crystal; space group; system; functional; result
tetragonal BaMnPBi; I4/mmm, #139; -; TPSS; net magnetic moment 0.00 μB/atom
cubic BaPbLaPO6; F-43m, #216; +3% equibiaxial strain in (001); MS2; calculated band gap 2.82 eV
HfNiPb; F-43m; -; DFT (PBEsol); "density 12.86 g/cm³; mean distance to the nearest neighbour 2.651 Å; lattice constant a 6.123 Å; mean distance from the Pb site to its 4 nearest neighbours 2.651 Å"
trigonal BaSi2; P-3m1; -; WC; "density of states within about 0.2 eV of the Fermi level 0.347 states/eV per atom; mean Fermi velocity 5.783 10⁵ m/s"